- LaAuO3 in Ama2: rSCAN (remark: doubtful: it includes the strain energy of another functional's geometry) formation enthalpy -2.14 eV atom⁻¹
- AuO in C2/m: vdW-DF-C09 atomic volume 14.0 Å³/atom
- Co2V2Se3S3 in P-1, periodic 2/2 multilayer: MACE-MPA-0 (machine-learned potential) formation enthalpy -0.60 eV atom⁻¹
- Nb2Co4AlGa in P4/mmm, 1 + 1 superlattice: MACE-MPA-0 (machine-learned potential) formation enthalpy -0.36 eV atom⁻¹
- Th2SnPbS6 in Pm, periodic 1/1 multilayer: MACE-MPA-0+D3(BJ) (machine-learned potential) bulk elastic modulus 62 GPa
- WIr4 in I4/m: r2SCAN-L (remark: doubtful: it includes the strain energy of another functional's geometry) formation enthalpy -0.17 eV atom⁻¹
- LuOBr, sheet, two layers, turned 180°, Br over O: LDA VBM depth below vacuum 7.28 eV
- MoWIrCo in P4/mmm, periodic 1/1 multilayer: TASK calculated bandgap energy 0.00 eV